Task: estimate the HISS result for Co on Ti's site in rutile TiO2 (P42/mnm) (net spin 1 μB at charge 0 and 2 μB at charge -1, in a metastable form at charge -1) (remark: the same atoms are lower as another defect; depends on the cell's size; this method missed its lab check).
Answer: transition level above valence band (0/-1) 0.82 eV and transition level below conduction band (0/-1) 3.34 eV

Task: estimate the HSE06 on r²SCAN geometries result for rhodium interstitial in amorphous LaAlO3 (averaged over the lowest-energy site in each cell) (remark: not checked against measurements; a learned potential made the glass).
Answer: transition level above valence band (+3/+2) 1.52 eV, transition level above valence band (+2/+1) 2.19 eV and transition level above valence band (+1/-1) 3.45 eV

Q: What does dielectric-dependent range-separated hybrid r²SCAN give for free-standing GaS monolayer with Si at the S site (remark: such values missed their lab check)?
A: The transition level above valence band (-1/-2) is 3.87 eV, the transition level below conduction band (-1/-2) is 0.43 eV and the transition level relative to the vacuum level (-1/-2) is -3.47 eV.

Task: estimate the r²SCAN with HSE06 band edges result for interstitial F in HfZrO4 (P-1) (an ordered alloy) (remark: a lower state may be missing; a charge may not be stable; the host's gap may be too narrow; the carriers probably lie mostly on the host's atoms; the guest may have taken a host atom's site).
Answer: transition level above valence band (+3/+2) 0.51 eV, transition level below conduction band (+3/+2) 4.87 eV, transition level above valence band (+2/+1) 0.73 eV and transition level below conduction band (+2/+1) 4.65 eV

Q: What does HSE06 give for Au on W's site in WO3 (P21/c) (remark: spin-orbit coupling matters here, and is left out; less sure for a partly filled d or f shell; the host's gap is unsure)?
A: The transition level above valence band (0/-3) is 1.82 eV and the transition level below conduction band (0/-3) is 1.35 eV.

Task: estimate the HSE06 result for the Ag interstitial (Ag_i) in stibnite (diantimony trisulfide) (remark: a lower state may be missing; less sure for a partly filled d or f shell; this method missed its lab check).
Answer: transition level above valence band (+3/+1) 0.35 eV, transition level below conduction band (+3/+1) 1.48 eV, transition level above valence band (+1/-1) 1.40 eV and transition level below conduction band (+1/-1) 0.44 eV

Task: estimate the r²SCAN result for the N–N complex (NO–NO) in ferroelectric orthorhombic hafnium(IV) oxide (lowest formation energy configuration for each q) (remark: the spin is unsure; not checked against measurements).
Answer: transition level above valence band (+2/+1) 1.46 eV, pressure coefficient of the transition level's height above the valence band (+2/+1) -10 meV/GPa and pressure coefficient of the transition level's depth below the conduction band (+2/+1) 21 meV/GPa

Task: estimate the G0W0 from r²SCAN + r²SCAN relaxation energies result for Zr on Mg's site in MgAl2O4 spinel (Fd-3m) (remark: less sure for a partly filled d or f shell; the host's gap may be too narrow; not converged with the cell's size; not checked against measurements).
Answer: transition level above valence band (+2/+1) 6.01 eV

Task: estimate the HSE06 result for substitutional Ti on the Sn site (TiSn) in rutile tin(IV) oxide (P42/mnm) (overall spin moment 1 μB when the defect charge is +1, 0 μB when it is 0).
Answer: transition level above valence band (+1/0) 0.28 eV and transition level below conduction band (+1/0) 2.58 eV

Task: estimate the HISS result for substitutional Tc on the Si site (TcSi) in β-trisilicon tetranitride (overall spin moment 1 μB when the defect charge is 0, 0 μB when it is -1) (remark: this method missed its lab check).
Answer: transition level above valence band (0/-1) 3.51 eV and transition level below conduction band (0/-1) 3.12 eV

Task: estimate the G0W0 from r²SCAN + r²SCAN relaxation energies result for interstitial As in rhombohedral LaAlO3 (R-3c) (remark: a lower state may be missing; r2SCAN misplaces the host's 4f levels; the host's gap may be too narrow; not converged with the cell's size; not checked against measurements).
Answer: transition level above valence band (+3/+1) 2.69 eV

Task: estimate the HSE06 result for the As interstitial (As_i) in dizinc stannate (P4122) (remark: a lower state may be missing; the host's gap may be too narrow; this method missed its lab check).
Answer: transition level above valence band (+3/+1) 2.87 eV and transition level below conduction band (+3/+1) 0.45 eV

Q: What does r²SCAN give for substitutional Ag on the Ga site (AgGa) in zinc-blende gallium monoarsenide (lowest formation energy configuration for each q)?
A: The transition level above valence band (0/-1) is 0.20 eV, the pressure coefficient of the transition level's height above the valence band (0/-1) is 2 meV/GPa and the pressure coefficient of the transition level's depth below the conduction band (0/-1) is 108 meV/GPa.
Experiment gives GaAs (F-43m) a defect level above the valence band of 0.238 eV (single crystal, for Ag, acceptor).

Task: estimate the HSE06 result for substitutional Ce on the Sc site (CeSc) in scandium aluminum nitride (ScAl7N8) (Cm) (alloy with ordered site occupancies) (remark: less sure for a partly filled d or f shell; the host's gap may be too narrow; not checked against measurements).
Answer: transition level above valence band (+1/0) 2.90 eV and transition level below conduction band (+1/0) 2.45 eV

Task: estimate the HSE06 result for N on O's site next to a vacancy of Ga in beta-Ga2O3 (C2/m) (on the Ga site with 4 O neighbours at a mean 1.84 Å and the O site with 3 Ga neighbours at a mean 1.87 Å, net spin 1 μB at charge -1 and 0 μB at charge -2, in a metastable form at charge -1) (remark: one charge is never the lowest (negative U)).
Answer: transition level above valence band (-1/-2) 2.24 eV and transition level below conduction band (-1/-2) 1.97 eV

Task: estimate the r²SCAN with HSE06 band edges result for the Co interstitial (Co_i) in cubic yttrium sesquioxide (remark: a lower state may be missing; less sure for a partly filled d or f shell; an unsure finite-size correction; the host's gap may be too narrow).
Answer: transition level above valence band (+3/+2) 1.10 eV and transition level below conduction band (+3/+2) 4.55 eV

Task: estimate the HSE06 result for Au on Pb's site in tetragonal PbTiO3 (P4mm) (remark: spin-orbit coupling matters here, and is left out; less sure for a partly filled d or f shell; the host's gap is unsure).
Answer: transition level above valence band (+1/-1) 1.31 eV and transition level below conduction band (+1/-1) 1.80 eV

Task: estimate the r²SCAN with HSE06 band edges result for Au on Ba's site in rhombohedral BaTiO3 (R3m) (remark: spin-orbit coupling matters here, and is left out; less sure for a partly filled d or f shell; the host's gap is unsure; this method missed its lab check).
Answer: transition level above valence band (+1/-1) 1.91 eV and transition level below conduction band (+1/-1) 2.05 eV

Q: What does HSE06 give for the Zr–O complex (Zr_In–O_i) in bixbyite diindium trioxide (Ia-3) (lowest formation energy configuration for each q) (remark: not checked against measurements)?
A: The transition level above valence band (+1/-1) is 2.08 eV, the pressure coefficient of the transition level's height above the valence band (+1/-1) is 0 meV/GPa and the pressure coefficient of the transition level's depth below the conduction band (+1/-1) is 37 meV/GPa.

Q: What does r²SCAN with HSE06 band edges give for the Cr interstitial (Cr_i) in silicon carbodiimide nitride (Aea2) (remark: a lower state may be missing; less sure for a partly filled d or f shell; the host's gap may be too narrow)?
A: The transition level above valence band (+1/0) is 2.98 eV, the transition level below conduction band (+1/0) is 2.79 eV, the transition level above valence band (0/-1) is 3.77 eV and the transition level below conduction band (0/-1) is 2.00 eV.

Q: What does DD-RSH-CAM + a hydrogenic model with r²SCAN's band mass give for substitutional B on the Sr site (BSr) in ferroelectric strontium bismuth tantalum oxide (remark: this method missed its lab check)?
A: The transition level above valence band (+1/0) is 4.43 eV and the transition level below conduction band (+1/0) is 0.00 eV.

Task: estimate the r²SCAN with HSE06 band edges result for vanadium (V, which isn't a vacancy) on Ta's site in ferroelectric LiTaO3 (R3c) (remark: less sure for a partly filled d or f shell; the carriers may be the host's own; a charge may not be stable; the host's gap is unsure; this method missed its lab check).
Answer: transition level above valence band (+4/+3) 0.81 eV, transition level below conduction band (+4/+3) 4.62 eV, transition level above valence band (+3/+2) 1.09 eV, transition level below conduction band (+3/+2) 4.34 eV, transition level above valence band (+2/0) 1.14 eV and transition level below conduction band (+2/0) 4.30 eV

Q: What does r²SCAN+rVV10 with HSE06 band edges give for substitutional Ti on the Mg site (TiMg) in magnesium zinc selenide (MgZnSe2) (P-4m2) (alloy with ordered site occupancies) (remark: less sure for a partly filled d or f shell; the host's gap may be too narrow; this method missed its lab check)?
A: The transition level above valence band (+2/+1) is 0.90 eV, the transition level below conduction band (+2/+1) is 2.05 eV, the transition level above valence band (+1/0) is 1.91 eV and the transition level below conduction band (+1/0) is 1.03 eV.

Q: What does DD-r²SCAN give for the Ti–O complex (Ti_Zr–O_i) in baddeleyite (zirconium(IV) oxide) (lowest formation energy configuration for each q) (remark: not checked against measurements)?
A: The transition level above valence band (0/-2) is 2.66 eV, the pressure coefficient of the transition level's height above the valence band (0/-2) is -19 meV/GPa and the pressure coefficient of the transition level's depth below the conduction band (0/-2) is 21 meV/GPa.

Task: estimate the HSE06 result for C on O's site next to Zr on Al's site in alpha-Al2O3 (R-3c) (in its lowest form at each charge) (remark: not checked against measurements).
Answer: transition level above valence band (+1/0) 2.95 eV, pressure coefficient of the transition level's height above the valence band (+1/0) 3 meV/GPa and pressure coefficient of the transition level's depth below the conduction band (+1/0) 49 meV/GPa

Task: estimate the r²SCAN with HSE06 band edges result for interstitial Pt in cubic BAs (F-43m) (remark: a lower state may be missing; spin-orbit coupling matters here, and is left out; less sure for a partly filled d or f shell; a charge may not be stable).
Answer: transition level above valence band (+2/+1) 0.01 eV and transition level below conduction band (+2/+1) 1.82 eV

Q: What does r²SCAN with HSE06 band edges give for substitutional F on the P site (FP) in indium aluminum phosphide (InAl3P4) (P-43m) (alloy with ordered site occupancies) (remark: the host's gap may be too narrow)?
A: The transition level above valence band (+2/0) is 0.90 eV and the transition level below conduction band (+2/0) is 1.51 eV.

Task: estimate the HSE06 result for Sc on Al's site next to a vacancy of Al in wurtzite AlN (P63mc) (net spin 3 μB at charge 0 and 2 μB at charge -1) (remark: the spin is unsure).
Answer: transition level above valence band (0/-1) 1.78 eV and transition level below conduction band (0/-1) 3.82 eV

Q: What does DD-RSH-CAM give for Br on F's site in rhombohedral YOF (R-3m) (remark: a charge may not be stable; the host's gap may be too wide)?
A: The transition level above valence band (+1/0) is 2.23 eV and the transition level below conduction band (+1/0) is 6.29 eV.

Q: What does HSE06 give for Rh on Ge's site in rutile GeO2 (P42/mnm) (net spin 2 μB at charge +1 and 1 μB at charge 0)?
A: The transition level above valence band (+1/0) is 0.68 eV and the transition level below conduction band (+1/0) is 3.09 eV.

Q: What does DD-RSH-CAM give for Pt on Mo's site in 2H-MoTe2 (P63/mmc) (remark: spin-orbit coupling matters here, and is left out; less sure for a partly filled d or f shell)?
A: The transition level above valence band (+1/0) is 0.15 eV, the transition level below conduction band (+1/0) is 0.99 eV, the transition level above valence band (0/-1) is 0.75 eV and the transition level below conduction band (0/-1) is 0.39 eV.

Task: estimate the HSE06 result for substitutional Ba on the Al site (BaAl) in gallium aluminum phosphide (GaAl3P4) (P-43m) (alloy with ordered site occupancies) (remark: a charge may not be stable; a lower state may be missing; not checked against measurements).
Answer: transition level above valence band (+2/+1) 0.27 eV and transition level below conduction band (+2/+1) 2.03 eV